Crystal & Symmetry & System & Theory & Remark & Surface energy [J/m2] & lab value \\
\hline
Re2Ni4GaAl & C2/m & (100) surface, 7.1 Å film & PET-OMat-S (machine-learned potential) & - & 2.20 & - \\
Ru(111) surface & Fm3̄m & film 4.4 angstroms in thickness & r²SCAN & doubtful: it includes the strain energy of another functional's geometry & 2.40 & - \\
SrCaTe₂(110) surface & P4/mmm & film 19.4 angstroms in thickness & PBEsol+D3(BJ) & - & 0.62 & - \\
MgZnSSe & P3m1 & (11-20) surface, 6.0 Å film & PBEsol & - & 0.49 & - \\
GaAlNAs(112̄0) surface & P3m1 & film 5.4 angstroms in thickness & MACE-MPA-0 (machine-learned potential) & - & 0.44 & - \\
Si₃C(110) surface & Imm2 & film 6.5 angstroms in thickness & PBEsol & - & 1.60 & - \\
CoNiSi₄(100) surface & P4/nmm & film 7.5 angstroms in thickness & PBE & doubtful: it includes the strain energy of another functional's geometry & 1.44 & - \\
Sb2BiBrI2 & P21 & (100) surface, 8.7 Å film & LDA & doubtful: it includes the strain energy of another functional's geometry & 0.15 & - \\
hcp In(0001) surface & - & film 7.9 angstroms in thickness & r²SCAN & - & 0.33 & In (phase not stated): mean surface energy 0.674 J/m² (high temperature, printed temperature unit doubtful) \\
HfSiO₄(010) surface & Cmmm & film 13.1 angstroms in thickness & MACE-MPA-0 (machine-learned potential) & - & 1.10 & - \\
rutile HfO₂(001) surface & - & film 8.0 angstroms in thickness & PBEsol & - & 2.12 & - \\
rock-salt InN & Fm-3m & (001) surface, 11.8 Å film & PBEsol & doubtful: it includes the strain energy of another functional's geometry & 0.96 & - \\
TiSiC₂(112̄0) surface & P3m1 & film 4.8 angstroms in thickness & MACE-MPA-0 (machine-learned potential) & - & 1.95 & - \\
Ni₃Sn(100) surface & Pmmn & film 10.5 angstroms in thickness & PBEsol & - & 1.69 & - \\
WMo3 & Cmmm & (010) surface, 4.4 Å film & SevenNet-0 (machine-learned potential) & - & 2.48 & - \\
Ti₂HfCN₂(010) surface & Imm2 & film 6.5 angstroms in thickness & PBEsol & - & 1.66 & - \\
Ni2GeSi & Pmm2 & (110) surface, 9.1 Å film & vdW-DF-cx & doubtful: it includes the strain energy of another functional's geometry & 1.23 & - \\
Zr₂Ti₂VN₅(010) surface & Immm & film 4.4 angstroms in thickness & PET-OMat-S (machine-learned potential) & not the ground state & 1.10 & - \\
Zr2SiGe & Pmn21 & (100) surface, 7.6 Å film & PBEsol & - & 1.88 & - \\
InGaN₂(010) surface & Cm & film 8.5 angstroms in thickness & SevenNet-l3i5 (machine-learned potential) & - & 1.24 & - \\
CoNiAl(112̄0) surface & P3m1 & film 3.9 angstroms in thickness & PBEsol & - & 2.13 & - \\
rutile SnO₂(001) surface & P4₂/mnm & film 8.0 angstroms in thickness & PBE+D3 & - & 2.07 & - \\
MgZnO₂(112̄0) surface & P3m1 & film 8.2 angstroms in thickness & rigid-ion Morse (force field) & - & 1.27 & - \\
Ba₂ZnO₃(001) surface & C2/c & film 12.4 angstroms in thickness & PBEsol & - & 0.78 & - \\